First-principles data

Calculations on a freestanding sheet of Sn2CO2 (+6% biaxial strain in its plane) with PBEsol yield a lowest optical phonon at the zone centre (negative if imaginary) of 114.8 cm⁻¹.

Calculations on Bi2MnFeO6 in R3 with PET-OMat-S (machine-learned potential) yield a lowest optical phonon at the zone centre (negative if imaginary) of -375.8 cm⁻¹.